First-principles data

formula	space group	functional	remark	ΔH_mix relative to AgTe3 (Im-3m) and AgSe3 (Im-3m) [meV atom⁻¹]
AgTeSe2	I4/mmm, no. 139	LDA	doubtful: it includes the strain energy of another functional's geometry	-23.69
AgTe2Se	I4/mmm, no. 139	PBE	doubtful: the cell and its end members may not have kept one structure	-28.27